{"compound": "cubic Y2O3", "space_group": "Ia-3", "system": "vacancy of O next to a vacancy of Y, in its lowest form at each charge", "method": "DD-r2SCAN", "remark": "a doubtful electronic state; not checked against measurements", "lowest principal value of the elastic dipole (positive if it expands the crystal) (charge -3, Fermi level at the valence band top) [eV]": 8.6, "middle principal value of the elastic dipole (positive if it expands the crystal) (charge -3, Fermi level at the valence band top) [eV]": 9.5, "highest principal value of the elastic dipole (positive if it expands the crystal) (charge -3, Fermi level at the valence band top) [eV]": 21.8}
{"compound": "diamond cubic Si", "space_group": "Fd-3m", "system": "C on Si's site next to interstitial Cr, in its lowest form at each charge", "method": "DD-r2SCAN", "lowest principal value of the elastic dipole (positive if it expands the crystal) (charge 0) [eV]": -12.6, "middle principal value of the elastic dipole (positive if it expands the crystal) (charge 0) [eV]": -10.2, "highest principal value of the elastic dipole (positive if it expands the crystal) (charge 0) [eV]": 8.0}
{"compound": "wurtzite gallium nitride", "system": "Ga-site Mo (MoGa), charge-state-specific ground-state geometry", "method": "HSE", "remark": "not checked against measurements", "lowest principal value of the elastic dipole (positive if it expands the crystal) (charge +3, Fermi level at the valence band top) [eV]": 3.4, "middle principal value of the elastic dipole (positive if it expands the crystal) (charge +3, Fermi level at the valence band top) [eV]": 13.2, "highest principal value of the elastic dipole (positive if it expands the crystal) (charge +3, Fermi level at the valence band top) [eV]": 13.2}
{"compound": "hexagonal La2O3", "space_group": "P-3m1", "system": "interstitial W, in the lowest form on its migration path", "method": "HSE", "remark": "not checked against measurements", "lowest principal value of the elastic dipole (positive if it expands the crystal) (charge +2, Fermi level at the valence band top) [eV]": 6.0, "middle principal value of the elastic dipole (positive if it expands the crystal) (charge +2, Fermi level at the valence band top) [eV]": 6.0, "highest principal value of the elastic dipole (positive if it expands the crystal) (charge +2, Fermi level at the valence band top) [eV]": 6.2}
{"compound": "alpha-aluminum oxide", "space_group": "R-3c", "system": "Al-site Mo (MoAl), charge-state-specific ground-state geometry", "method": "HSE", "remark": "the supercell may bias an open shell's anisotropy; not checked against measurements", "lowest principal value of the elastic dipole (positive if it expands the crystal) (charge 0) [eV]": 13.4, "middle principal value of the elastic dipole (positive if it expands the crystal) (charge 0) [eV]": 15.3, "highest principal value of the elastic dipole (positive if it expands the crystal) (charge 0) [eV]": 15.3}
{"compound": "2H-aluminum nitride", "system": "nitrogen–aluminum divacancy (VN–VAl), charge-state-specific ground-state geometry", "method": "r²SCAN", "remark": "not checked against measurements", "lowest principal value of the elastic dipole (positive if it expands the crystal) (charge -2, Fermi level at the valence band top) [eV]": -12.9, "middle principal value of the elastic dipole (positive if it expands the crystal) (charge -2, Fermi level at the valence band top) [eV]": 9.1, "highest principal value of the elastic dipole (positive if it expands the crystal) (charge -2, Fermi level at the valence band top) [eV]": 12.2}
{"compound": "4H-SiC", "space_group": "P63mc", "system": "Se on C's site, in its lowest form at each charge", "method": "r²SCAN", "remark": "not checked against measurements", "lowest principal value of the elastic dipole (positive if it expands the crystal) (charge +1, Fermi level at the valence band top) [eV]": 16.3, "middle principal value of the elastic dipole (positive if it expands the crystal) (charge +1, Fermi level at the valence band top) [eV]": 21.3, "highest principal value of the elastic dipole (positive if it expands the crystal) (charge +1, Fermi level at the valence band top) [eV]": 22.6}
{"compound": "monoclinic zirconium dioxide", "space_group": "P2₁/c", "system": "vacancy–F complex (VO–FO), charge-state-specific ground-state geometry", "method": "DD-r2SCAN", "remark": "the supercell may bias an open shell's anisotropy; not checked against measurements", "lowest principal value of the elastic dipole (positive if it expands the crystal) (charge 0) [eV]": -2.6, "middle principal value of the elastic dipole (positive if it expands the crystal) (charge 0) [eV]": -0.1, "highest principal value of the elastic dipole (positive if it expands the crystal) (charge 0) [eV]": 5.1}